DFT results

Crystal, Symmetry, Functional, Remark, Energy of mixing from CdHgSTe and CdMgSTe in the P3m1 structure [meV/atom]
Cd₆HgMg₅S₆Te₆, P31m, hybrid DFT (HSE06), doubtful: it includes the strain energy of another functional's geometry, 13.52